Q: What does HSE06-D3(BJ)//r²SCAN+rVV10 with a ωB97M-V cluster correction give for the etch step (*O)SiF3 + SF4(g) → *OSF3 + SiF4(g) (SF4 breaking the last Si-O back bond; once the site has reacted with 2 HF) on α-cristobalite SiO2(101) surface with 4.9 single silanols/nm² (periodic slab with a lateral area of 1.63 nm²) (remark: not checked against measurements)?
A: The adsorption energy before reaction (negative if bound) is -0.49 eV, the reaction energy (from the separated reactants to the separated products) is 0.22 eV and the reaction energy (from the separated reactants to the adsorbed products, before desorption) is -0.05 eV.

Q: What does r²SCAN+rVV10 give for the etch step H2O2(g) → H2O (near the surface, with no covalent bond to it) + O (on its neighbour Si and a further Si), with the surface's Si-Si parted (the first reaction of H2O2 near the Si-Si back bond of (*Si)2(*SiH)SiH) on Si(100)-(2×1) slab fully H-capped at the dimers, one H per dimer atom (lateral cell area of 1.18 nm²) (remark: not checked against measurements)?
A: The adsorption energy before reaction (negative if bound) is -0.30 eV and the reaction energy (from the separated reactants to the product) is -4.96 eV.